Calculated properties

[revPBE+D3] lanthanum silicide (La5Si3) (I4/mcm, tetragonal): unit-cell edge length a = 7.892 Å, c-axis lattice parameter = 13.486 Å; vs measured: a = 7.95 Å
[vdW-DF3-opt2] antifluorite magnesium germanide: unit-cell edge length a = 6.372 Å; vs measured: a = 6.38 Å (300 K)